DFT results

When the reaction O-H* + Hf(NEtMe)4 → O-Hf(NEtMe)3* + HNEtMe (Hf(NEtMe)4 = tetrakis(ethylmethylamido)hafnium) at a full inhibitor layer of (dimethylamino)trimethylsilane (bound by SiMe3(NMe2) + H* → SiC3H9* + C2H7N; 2.8 per nm²), less one molecule per cell, on amorphous SiO2 with 4.1 OH/nm² (1.45 nm² cell, gas at 10 Pa) is calculated with transition-state theory on ωB97M-V//r²SCAN+rVV10 (remark: not checked against measurements; one patch of a glass that a learned potential made; the slab has a lower form; with estimated vibrations), the Arrhenius activation energy of desorption of the gaseous product (250 °C) is 0.76 eV and the log10 of the rate constant of desorption of the gaseous product in s⁻¹ (250 °C) is 10.8.

When the reaction [C6H6N]* + Hf(MeCp)2Me2 → Me* + [C6H6N]Hf(MeCp)2Me (Hf(MeCp)2Me2 = dimethylbis(methylcyclopentadienyl)hafnium) at a full inhibitor layer of aniline (bound by aniline + OH* → C6H6N* + H2O; 4.2 per nm²), less one molecule per cell, on amorphous HfO2 with 6.7 OH/nm² (1.19 nm² cell, gas at 10 Pa) is calculated with transition-state theory on rev-vdW-DF2//r²SCAN+rVV10 (remark: not checked against measurements; one patch of a glass that a learned potential made; with estimated vibrations), the Arrhenius activation energy of desorption of the gaseous product (250 °C) is 0.99 eV and the log10 of the rate constant of desorption of the gaseous product in s⁻¹ (250 °C) is 10.3.

When the reaction Ru(PhEt)(Et-chd) → Ru(PhEt)* + Et-chd (Ru(PhEt)(Et-chd) = (1-ethyl-1,4-cyclohexadiene)(ethylbenzene)ruthenium) on hydroxylated ZrO2(-111) in the monoclinic phase, with 4.5 bridging OH/nm² (1.33 nm² cell, gas at 10 Pa) is calculated with transition-state theory on HSE06-D3(BJ)//r²SCAN+rVV10 (remark: not checked against measurements; a structure isn't fully relaxed; with estimated vibrations), the Arrhenius activation energy of desorption of the gaseous product (250 °C) is 0.64 eV and the log10 of the rate constant of desorption of the gaseous product in s⁻¹ (250 °C) is 8.6.

When the reaction N-H* + CoCp2 → N-Co(C5H5)* + CpH (CoCp2 = bis(cyclopentadienyl)cobalt) on amorphous Si3N4 with surface densities of 4.3 NH2 and 4.3 NH per nm² (1.16 nm² cell, gas at 10 Pa) is calculated with transition-state theory on optB88-vdW//r²SCAN+rVV10 (remark: not checked against measurements; its edge-sharing tetrahedra may be unusually reactive; its electronic state is in doubt; one patch of a glass that a learned potential made; the slab has a lower form), the Arrhenius activation energy of desorption of the gaseous product (250 °C) is 1.76 eV and the log10 of the rate constant of desorption of the gaseous product in s⁻¹ (250 °C) is 2.3.

When the reaction OH* + iPrOH → OiPr* + H2O (iPrOH = isopropanol) on amorphous Al2O3 with 7.2 OH/nm² (1.11 nm² cell, gas at 10 Pa) is calculated with transition-state theory on rev-vdW-DF2//r²SCAN+rVV10 (remark: not checked against measurements; one patch of a glass that a learned potential made; the slab has a lower form), the Arrhenius activation energy of desorption of the gaseous product (250 °C) is 0.47 eV and the log10 of the rate constant of desorption of the gaseous product in s⁻¹ (250 °C) is 11.5.

When the reaction OH* + aniline → NHPh* + H2O on hydroxylated hexagonal La2O3(0001) (10.0 OH/nm²) (1.20 nm² cell, gas at 10 Pa) is calculated with transition-state theory on optB88-vdW//r²SCAN+rVV10 (remark: not checked against measurements; the slab has a lower form; the surface has many forms, and lower ones may exist), the Arrhenius activation energy of desorption of the gaseous product (250 °C) is 1.27 eV and the log10 of the rate constant of desorption of the gaseous product in s⁻¹ (250 °C) is 4.6.

When the reaction O-H* + Ru(EtCp)2 → O-Ru(EtCp)* + EtCpH (Ru(EtCp)2 = bis(ethylcyclopentadienyl)ruthenium) on amorphous WO3 with 4.1 OH per nm² (a model of tungsten's native oxide) (1.46 nm² cell, gas at 10 Pa) is calculated with transition-state theory on HSE06-D3(BJ)//r²SCAN+rVV10 (remark: not checked against measurements; one patch of a glass that a learned potential made), the Arrhenius activation energy of desorption of the gaseous product (250 °C) is 1.08 eV and the log10 of the rate constant of desorption of the gaseous product in s⁻¹ (250 °C) is 9.2.

When the reaction O-H* + MoO2(acac)2 → O-MoO2(acac)* + Hacac (MoO2(acac)2 = bis(acetylacetonato)dioxomolybdenum) on amorphous TiO2 with 4.1 OH/nm² (1.46 nm² cell, gas at 10 Pa) is calculated with transition-state theory on ωB97M-V//r²SCAN+rVV10 (remark: not checked against measurements; a lower, reacted state exists; one patch of a glass that a learned potential made; with estimated vibrations), the Arrhenius activation energy of desorption of the gaseous product (250 °C) is 0.90 eV and the log10 of the rate constant of desorption of the gaseous product in s⁻¹ (250 °C) is 9.3.

When the reaction OH* + BuPO3H2 → O2P(OH)Bu* + H2O (BuPO3H2 = butylphosphonic acid) on amorphous MoO3 with 4.1 OH per nm² (a model of molybdenum's native oxide) (1.46 nm² cell, gas at 10 Pa) is calculated with transition-state theory on ωB97M-V//r²SCAN+rVV10 (remark: not checked against measurements; one patch of a glass that a learned potential made; the path is probably at a poor site), the Arrhenius activation energy of desorption of the gaseous product (250 °C) is 1.07 eV and the log10 of the rate constant of desorption of the gaseous product in s⁻¹ (250 °C) is 6.8.

When the reaction O-H* + HfCp2Me2 → O-Hf(C5H5)2Me* + CH4 (HfCp2Me2 = bis(cyclopentadienyl)dimethylhafnium) on Cu2O(100) with 5.6 bridging OH per nm² (a model of copper's native oxide) (1.43 nm² cell, gas at 10 Pa) is calculated with transition-state theory on r²SCAN+rVV10 (remark: not checked against measurements), the Arrhenius activation energy of desorption of the gaseous product (250 °C) is 0.11 eV, the log10 of the prefactor of desorption of the gaseous product in s⁻¹ (250 °C) is 13.5 and the log10 of the rate constant of desorption of the gaseous product in s⁻¹ (250 °C) is 12.5.

When the reaction Mo(CO)6 → Mo(CO)5* + CO on amorphous Ta2O5 with 4.7 OH/nm² (1.27 nm² cell, gas at 10 Pa) is calculated with transition-state theory on r²SCAN+rVV10 (remark: not checked against measurements; one patch of a glass that a learned potential made; the slab has a lower form), the Arrhenius activation energy of desorption of the gaseous product (250 °C) is 0.21 eV, the log10 of the prefactor of desorption of the gaseous product in s⁻¹ (250 °C) is 14.2 and the log10 of the rate constant of desorption of the gaseous product in s⁻¹ (250 °C) is 12.2.